Simulation summary

With r²SCAN + SOC, we obtain for orthorhombic N2H8MoS4 (Pnma) a valence-band spin splitting Δ_v of 0.00 meV, a linear-in-k valence-band spin-splitting parameter of 0.00 eV Å, a conduction-band spin splitting of 0.00 meV and a conduction-band spin-splitting coefficient α of 0.00 eV Å.

With r2SCAN meta-GGA, we obtain for tetragonal Sn4IrMg (I4/mcm) an atomic volume of 22 Å^3/atom.

Calculations on rhombohedral Ga2Au4CuSr (R-3m) with r2SCAN meta-GGA yield a bare plasma frequency ω_pl of 5.78 eV, a root-mean-square Fermi velocity of 8.54 ×10⁵ m/s, a figure of merit ρ_0λ of 13.1 ×10⁻¹⁶ Ω m², a minimum plasma frequency of 2.79 eV, a ħω_p (max) of 6.80 eV and an electrical resistivity times electron mean free path (ρ·λ) for transport along the best axis of 9.79 ×10⁻¹⁶ Ω m².

With r2SCAN meta-GGA, we obtain for Y5Rh4Ge10 (P4/mbm) a formation energy of -0.9 eV atom⁻¹.

With r2SCAN meta-GGA, we obtain for Y7NiSe5 (Cmcm) a formation energy of -1.6 eV atom⁻¹.

Calculations on Sr2MgHfS5 (Cmc21) with r2SCAN meta-GGA yield a computed min. direct gap (incl. SOC) of 1.80 eV.

Calculations on orthorhombic Sn3PdLa2 (Pmm2) with r2SCAN meta-GGA yield a CIE 1976 lightness of 76, an a* of 3, a b* (CIELAB color) of 0.00 and a CIELAB chroma C* of 3.

With r2SCAN meta-GGA, we obtain for the 119Sn Mössbauer spectrum of Ca3AlSn2 (Pnma) an average isomer shift relative to CaSnO3 or SnO2 of 1.87 mm/s.